crystal	symmetry	method	minimum distance from Pt to its nearest neighbors [Å]	maximum first-shell Pt–neighbour separation r_max [Å]
monoclinic PtNiGe₂	#11	DFT-PBEsol	2.491	2.957
monoclinic Pt₂SSe₂Te	#6	PBE+D3(BJ)	2.393	2.678
monoclinic PtPdAu₂	#10	DFT-PBE	2.860	2.866
Ru2Co4NiPt	P2/m	DFT-PBE	2.584	2.700
monoclinic Pt₄GeSi₃	#6	DFT-r2SCAN	2.401	3.015
monoclinic PtCu₃Al₆	#6	DFT-PBEsol	2.479	2.878
monoclinic NbPt₃S₆Se₂	#10	PBE+D3(BJ)	2.388	2.524
PtCo3Ge2Si2	Pm	DFT-r2SCAN	2.430	2.922
monoclinic Pt₂Pd₂GeSi₃	#6	DFT-PBEsol	2.423	2.979